Calculations on In2GaAs3 (space group Imm2) (on the lattice of In2GaSb3) with PBEsol (remark: without LO-TO splitting) yield a highest optical phonon frequency at Γ of 177 cm^-1.